[PBEsol on r2SCAN geometries] fluorinated monoclinic HfO2(-111), with 18.3 F per nm², recoil ejection of HfF from the surface, kick 25° from the outward normal at a random open azimuth to the group HfF as a whole, which has 3 Hf-O and 4 Hf-F bonds to the surface and whose Hf lies 1.78 Å below the highest atom, 1.31 nm² cell at 0 K (remark: not checked against measurements): E_removal (neutral HfF to infinite separation, unrelaxed) = 19.78 eV